First-principles data

Compound, Case, Functional, Remark, "Segregation energy at the most favorable segregation site, referenced to the lowest-energy bulk Ru site (negative means segregation is favorable) [eV]"
Mn guest atoms at the symmetric (10-12)[1-210] tilt boundary of hcp Ru, 1.46 solute atoms/nm², RPBE, the same calculation in r2SCAN missed its lab check, -0.41